DFT results

Task: estimate the transition-state theory on rev-vdW-DF2//r2SCAN+rVV10 result for the reaction O-[C3H9Si]* + Co(iPr-amd)2 → O-Co(iPr-amd)* + [C3H9Si]iPr-amd (Co(iPr-amd)2 = bis(N,N'-diisopropylacetamidinato)cobalt) at a full inhibitor layer of (dimethylamino)trimethylsilane (bound by SiMe3(NMe2) + H* → SiC3H9* + C2H7N; 2.8 per nm²), less one molecule per cell, on amorphous SiO2 surface bearing 4.1 OH groups per nm² (1.45 nm² surface unit cell, gas-phase pressure of 10 Pa) (remark: not checked against measurements; a higher saddle may lie on the way; an unconfirmed saddle; one patch of a glass that a learned potential made; the slab has a lower form; with estimated vibrations).
Answer: log10 of the rate constant of the reaction from the adsorbed state in s⁻¹ (250 °C) -23.5

Task: estimate the transition-state theory on rev-vdW-DF2//r2SCAN+rVV10 result for the reaction [C5H14NSi]* + HfCl4 → Cl* + [C5H14NSi]HfCl3* at a full inhibitor layer of (dimethylamino)trimethylsilane (bound by SiMe3(NMe2) → SiC5H14N* + ½ H2; 2.0 per nm²) on clean Rh(111) (0.99 nm² surface unit cell, gas-phase pressure of 10 Pa) (remark: not checked against measurements; its electronic state is in doubt; r2SCAN+rVV10's magnetism here may be an artefact; with estimated vibrations).
Answer: log10 of the rate constant of the reaction from the adsorbed state in s⁻¹ (250 °C) 1.8

Q: What does transition-state theory on rev-vdW-DF2//r2SCAN+rVV10 give for the reaction Ru(C6H6)(chd·H)* + H2 → RuH(C6H6)* + chd·H2 on amorphous Al2O3 with adsorbed O-Ru(C6H6)(chd·H)* (OH density 7.2 per nm²) from the addition of Ru(C6H6)(chd) to O-H* with no gas-phase byproduct (1.11 nm² surface unit cell, gas-phase pressure of 10 Pa) (remark: not checked against measurements; a higher saddle may lie on the way; a lower path may exist; one patch of a glass that a learned potential made; the slab has a lower form)?
A: The log10 of the rate constant of the reaction from the adsorbed state in s⁻¹ (250 °C) is 3.7.

Task: estimate the transition-state theory on ωB97M-V//r2SCAN+rVV10 result for the reaction O-H* + HfCpCl3 → O-HfCl3* + CpH (HfCpCl3 = trichloro(cyclopentadienyl)hafnium) at a full inhibitor layer of butanethiol (bound by BuSH + OH* → C4H9S* + H2O; 3.3 per nm²) on amorphous HfO2 surface bearing 6.7 OH groups per nm² (1.19 nm² surface unit cell, gas-phase pressure of 10 Pa) (remark: not checked against measurements; an unconfirmed saddle; one patch of a glass that a learned potential made; with estimated vibrations).
Answer: log10 of the rate constant of the reaction from the adsorbed state in s⁻¹ (250 °C) -11.5

Q: What does transition-state theory on ωB97M-V//r2SCAN+rVV10 give for the reaction N-H* + Ru(PhEt)(Et-chd) → N-Ru(PhEt)(Et-chd·H)* (Ru(PhEt)(Et-chd) = (1-ethyl-1,4-cyclohexadiene)(ethylbenzene)ruthenium) on F/NH-terminated amorphous Si3N4 (4.3 F nm⁻², 4.3 NH nm⁻²) (1.16 nm² surface unit cell, gas-phase pressure of 10 Pa) (remark: r2SCAN+rVV10 missed its lab check on sticking probabilities; a lower path may exist; crowded by its periodic images; its edge-sharing tetrahedra may be unusually reactive; one patch of a glass that a learned potential made; the saddle may be that of another motion; the slab has a lower form; with estimated vibrations)?
A: The log10 of the rate constant of the reaction from the adsorbed state in s⁻¹ (250 °C) is -6.5.

Task: estimate the transition-state theory on r2SCAN+rVV10 result for the reaction [C5H7O2]* + MoCp2H2 → H* + [C5H7O2]MoH(C5H5)2* (MoCp2H2 = bis(cyclopentadienyl)dihydridomolybdenum) at a full inhibitor layer of acetylacetone (enol) (bound by Hacac → C5H7O2* + ½ H2; 2.7 per nm²) on clean W(110) (1.48 nm² surface unit cell, gas-phase pressure of 10 Pa) (remark: not checked against measurements; from a constrained structure, not a true saddle; with estimated vibrations).
Answer: log10 of the rate constant of the reaction from the adsorbed state in s⁻¹ (250 °C) -41.1

Task: estimate the transition-state theory on optB88-vdW//r2SCAN+rVV10 result for the reaction Mo(C6H6)2 → Mo(C6H6)* + C6H6 on amorphous MoO3 with an OH density of 4.1 nm⁻², as a model of native Mo oxide (1.46 nm² surface unit cell, gas-phase pressure of 10 Pa) (remark: r2SCAN+rVV10 missed its lab check on sticking probabilities; a higher saddle may lie on the way; a lower path may exist; from a constrained structure, not a true saddle; its electronic state is in doubt; one patch of a glass that a learned potential made; other bonds change too; the path was followed in a higher electronic state; with estimated vibrations).
Answer: log10 of the rate constant of the reaction from the adsorbed state in s⁻¹ (250 °C) 5.3

Task: estimate the transition-state theory on rev-vdW-DF2//r2SCAN+rVV10 result for the reaction [C5H14NSi]* + Ru(tmm)(CO)3 → [C5H14NSi]Ru(tmm)(CO)2* + CO (Ru(tmm)(CO)3 = tricarbonyl(trimethylenemethane)ruthenium) at a full inhibitor layer of (dimethylamino)trimethylsilane (bound by SiMe3(NMe2) → SiC5H14N* + H*; 2.7 per nm²) on CoSi2(111) terminating in a Si-Co-Si sandwich layer, without adsorbates (1.10 nm² surface unit cell, gas-phase pressure of 10 Pa) (remark: not checked against measurements; from a constrained structure, not a true saddle; with estimated vibrations).
Answer: log10 of the rate constant of the reaction from the adsorbed state in s⁻¹ (250 °C) -23.8